DFT results

[GGA-PBEsol] LaFe₂Ge₂ [I4/mmm]: cell volume per atom = 16.7 Å³/atom
[r²SCAN+rVV10] Ge₅Te₃ [P2₁/m]: cell volume per atom = 27.1 Å³/atom